Calculated properties

mBEEF predicts that BeZnS2 (P-4m2) (+3% uniaxial strain along [001]) has a calculated band gap of 3.83 eV.